DFT results

* monoclinic Ag₄FeF₈ (space group C2/m, monoclinic): r2SCAN+U magnetization M 0.3 Bohr magnetons per atom